DFT results

At the r2SCAN level, Nb29Se6S4 [C2/m] shows a formation energy of -0.52 eV/atom.
According to r2SCAN, Ti2TaB4 [Imm2] has a volume of 9.9 Å³/atom.
At the r2SCAN level, Ti5O [C2/c] shows a net magnetic moment of 0.00 μB/atom.
At the r2SCAN+rVV10 level, IrGe4As3 [P1] shows a net magnetic moment of 0.00 μB/atom.
According to r2SCAN, CuZn4S4Cl [P213] has a net magnetic moment of 0.00 μB/atom.
According to B3LYP, the silver gold aluminum sulfide AgAu18Al17S36 [P-3m1] has a volume of 20.6 Å³/atom.
At the r2SCAN+U, at the excited state's structure level, β-Ca2SiO4 (site: Ca2) shows a depth of Ce³⁺'s 5d level below the conduction band of 1.64 eV.
At the HSE06 level, the zinc gallium aluminum sulfide Zn4GaAl5S12 [P1] shows a calculated least direct gap of 3.93 eV, a calculated band gap with spin-orbit coupling of 3.87 eV, a density of 2.93 g/cm³ and an energy above competing phases of 46 meV/atom.